Simulation summary

When a slab model of the orthorhombic Pca21 HfO2 (101) surface (free-standing, 8 cation layers) (polar c axis, coverage of 5 H2O per 36 Å² on each face) is calculated with one-shot HSE06 on r2SCAN+rVV10 orbitals and geometries (remark: the same calculation in r2SCAN+rVV10 missed its lab check; includes the effect of the field from its faces' net charge; it may have no barrier to the lower form; only metastable), the energy change from the bare film (per H2O taken up, negative if favorable) is -1.050 eV. When a slab model of the orthorhombic Pca21 ZrO2 (001) surface (free-standing, 6 cation layers) (bulk P ∥ c, 1×2 cell, 1 × [OH⁻(ads) on the +P face, H⁺(ads) on the −P face] per 53 Å² cell) is calculated with one-shot HSE06 on r2SCAN+rVV10 orbitals and geometries (remark: not checked against measurements; includes the effect of the field from its faces' net charge; rough, as the bare film leaves this phase), the energy change from the bare film (per pair of charges put on the faces, taking up H2O, negative if favorable) is -0.776 eV. When an unsupported 8-cation-layer Hf0.5Zr0.5O2 (112) slab cleaved from the tetragonal P42/nmc phase (3.6 x 3.6 x 5.2 Å reference cell for hkl, interleaved Hf and Zr planes, top and bottom surfaces each with 3 HCl adsorbed per 37 Å² cell) is calculated with r2SCAN on r2SCAN+rVV10 geometries (remark: not checked against measurements; it may have no barrier to the lower form; rough, as the bare film leaves this phase; only metastable), the energy change from the bare film (per HCl taken up, negative if favorable) is -1.314 eV.